Ni4Ir2In2C [P4/mmm] was studied in DFT-r2SCAN, where its crystallographic density D_x equals 12.36 g/cm3, its atomisation energy per atom equals 5.09 eV per atom and its Fermi-level density of states equals 0.36 per eV per atom.